We ran r²SCAN on NaAgGa2S4 in I-42m and found that its heat of formation is -0.9 eV/atom.